PbZrO3 (space group P4mm), -1% biaxial strain in the (001) plane
functional: PBEsol
lowest optical phonon at the zone centre (negative if imaginary): -46.14 cm⁻¹

monoclinic PtNiGeSi (space group Pm, #6)
functional: MACE-MPA-0 (machine-learned potential)
lowest optical phonon at the zone centre (negative if imaginary): 68.37 cm⁻¹

rock-salt SiC, +1% equibiaxial strain in (001)
functional: non-SCC DFTB (tight binding)
lowest optical phonon at the zone centre (negative if imaginary): 832.3 cm⁻¹

trigonal AlGaN2 (space group P3m1, #156)
functional: revPBE
lowest optical phonon at the zone centre (negative if imaginary): 179.4 cm⁻¹

monoclinic HfSSe (space group C2/m, #12), at 6 gigapascals
functional: rev-vdW-DF2
lowest optical phonon at the zone centre (negative if imaginary): 60.30 cm⁻¹

cubic TiZrBa2O6 (space group Fm-3m, #225)
functional: LDA
lowest optical phonon at the zone centre (negative if imaginary): 124.0 cm⁻¹

trigonal LuLaO3 (space group P3m1, #156), at 16 gigapascals
functional: PBE
lowest optical phonon at the zone centre (negative if imaginary): 113.2 cm⁻¹
mean electronic relative permittivity: 4.641

hexagonal V2SiN2S2 (space group P-6m2, #187)
functional: MACE-MPA-0 (machine-learned potential)
lowest optical phonon at the zone centre (negative if imaginary): 93.40 cm⁻¹

orthorhombic Hf2LaNaO6 (space group Amm2, #38)
functional: PBE
lowest optical phonon at the zone centre (negative if imaginary): -45.01 cm⁻¹

trigonal GaInP2 (space group P3m1, #156), +1.8% [1-100]/[11-20] shear strain
functional: PET-OMat-S (machine-learned potential)
lowest optical phonon at the zone centre (negative if imaginary): 60.47 cm⁻¹

cubic Al2La (space group Fd-3m, #227), at the lattice parameters of ScAl2
functional: PET-OMat-S (machine-learned potential)
lowest optical phonon at the zone centre (negative if imaginary): 120.5 cm⁻¹

GeZrO4 (space group P-4m2)
functional: LDA+U
lowest optical phonon at the zone centre (negative if imaginary): -97.80 cm⁻¹

monoclinic In3BN4 (space group Pm, #6)
functional: PET-OMat-S (machine-learned potential)
lowest optical phonon at the zone centre (negative if imaginary): -470.9 cm⁻¹

orthorhombic SiGe (space group Ama2, #40), -0.8% strain applied along the [100] axis
functional: PET-MAD-S 1.6 (machine-learned potential)
lowest optical phonon at the zone centre (negative if imaginary): 76.00 cm⁻¹

wurtzite GaN (space group P63mc, #186)
functional: PBE
lowest optical phonon at the zone centre (negative if imaginary): 136.2 cm⁻¹
mean electronic relative permittivity: 6.017
long-wavelength refractive index (mean over directions): 2.453
experimental value: electronic permittivity 5.35 (hexagonal, 298 K), refractive index 2.5 (298 K)

monoclinic Cr2Hf5WN8 (space group Cm, #8)
functional: MACE-MPA-0 (machine-learned potential)
remark: not the ground state; doubtful
lowest optical phonon at the zone centre (negative if imaginary): 64.13 cm⁻¹

monoclinic CuAuRb2O2 (space group C2/m, #12)
functional: PBEsol
lowest optical phonon at the zone centre (negative if imaginary): 36.00 cm⁻¹

trigonal Cd6SeTe5 (space group P-3m1, #164)
functional: PET-MAD-S 1.6 (machine-learned potential)
lowest optical phonon at the zone centre (negative if imaginary): 15.36 cm⁻¹

trigonal ZnCdSSe (space group P3m1, #156), -1.2% equibiaxial strain in (0001)
functional: SevenNet-0 (machine-learned potential)
lowest optical phonon at the zone centre (negative if imaginary): 48.59 cm⁻¹

trigonal NiCo2Ge2Si (space group P3m1, #156)
functional: MACE-MPA-0 (machine-learned potential)
remark: doubtful: it relaxed to a cell whose proportions differ from the given one's by over 8%
lowest optical phonon at the zone centre (negative if imaginary): 13.84 cm⁻¹

rhombohedral MgHgO2 (space group R3m, #160)
functional: PBEsol
lowest optical phonon at the zone centre (negative if imaginary): 35.80 cm⁻¹

2H-CuScO2 (space group P63/mmc)
functional: MACE-MPA-0 (machine-learned potential)
lowest optical phonon at the zone centre (negative if imaginary): 40.40 cm⁻¹

cubic perovskite MoSrO3
functional: PBEsol+U
lowest optical phonon at the zone centre (negative if imaginary): 104.5 cm⁻¹

tetragonal BiLiSe2 (space group P4mm, #99)
functional: PBE
lowest optical phonon at the zone centre (negative if imaginary): 48.40 cm⁻¹